a regular Si-O bond adjacent to the HfSiO4/Si(001) interface (0.1 Å into the Si from interface 1, the upper (001) face of Si against HfSiO4, total charge 0, reaction: Si-O + HF → Si-F + H-O) was studied in RPBE (remark: one path at one site in one model; the end is hardly a minimum; not checked against measurements), where its reaction energy (final less initial state) equals 1.67 eV.

Within HSE06, a near-interface Ga dangling bond backed by three N, SiO2 on the polar faces of GaN (0.7 Å into the GaN from interface 1, the Ga face, (0001), of GaN against SiO2, total charge 0, reaction: among the atoms of Ga• + H2S, a step that breaks Ga-O, Ga-O and S-H and forms Ga-H and Ga-S) (remark: one path at one site in one model; not checked against measurements) is found to have a reaction energy (final less initial state) of -1.13 eV.

Within HISS, an O vacancy near the interface of SiO2 on Si0.5Ge0.5(001) strained to Si (0.1 Å into the amorphous SiO2 from interface 1, total charge +1, reaction: among the atoms of Si-H-Si, a step that breaks Si-H and forms Si-Si and O-H) (remark: one path at one site in one model; not checked against measurements) is found to have a reaction energy (final less initial state) of 0.85 eV.

Within r2SCAN, Ge_2O≡Ge dangling bond near the Ge(001)/Al2O3 interface (0.3 Å into the Ge from interface 2, the lower (001) face of Ge against Al2O3, total charge 0, reaction: Ge-H + HF → Ge-F + H2) (remark: one path at one site in one model; the reactants have a lower arrangement; the products have a lower arrangement; not checked against measurements) is found to have a reaction energy (final less initial state) of 0.65 eV.

Within RPBE, an O vacancy near the interface of SiO2 on the polar faces of Al0.25Ga0.75N (5.9 Å into the amorphous SiO2 from interface 1, the metal face, (0001), of Al0.25Ga0.75N against SiO2, total charge 0, reaction: among the atoms of Si-Si + H2, a step that breaks H-H and forms Si-H and Si-H) (remark: one path at one site in one model; may include a change elsewhere in the stack; the reactants have a lower arrangement; not checked against measurements) is found to have a reaction energy (final less initial state) of -2.74 eV.

an unsaturated Ga bond with As_2O back-bonds near the interface of Al2O3 on cation-terminated In0.5Ga0.5As(001) (0.5 Å into the In0.5Ga0.5As from interface 1, the upper cation-terminated (001) face of In0.5Ga0.5As against Al2O3, total charge 0, reaction: among the atoms of Ga-H + HCl, a step that breaks Cl-H and forms In-Cl, Al-O and H-H) was studied in HSE06 (remark: one path at one site in one model; the H2 is bound to the site; an end point may not be fully relaxed; the products have a lower arrangement; not checked against measurements), where its reaction energy (final less initial state) equals -0.04 eV.

an O vacancy close to the interface of a HfO2/SiO2 gate stack on Si0.75Ge0.25(001) biaxially strained to match Si (2.6 Å into the amorphous SiO2 from interface 1, the upper (001) face of Si0.75Ge0.25 against SiO2, total charge 0, reaction: among the atoms of Si-Si + a free H atom, a step that breaks Si-H and forms Si-Si and Si-H) was studied in r2SCAN+rVV10 (remark: one path at one site in one model; the start was held apart, and is no minimum; not checked against measurements), where its reaction energy (final less initial state) equals -2.07 eV.

Within RPBE, a C3≡Si• dangling bond near the SiO2/4H-SiC(11-20) interface (0.8 Å into the 4H-SiC from interface 1, total charge 0, reaction: Si-H + H2O → Si-OH + H2) (remark: one path at one site in one model; the reactants have a lower arrangement; the products have a lower arrangement; not checked against measurements) is found to have a reaction energy (final less initial state) of 1.19 eV.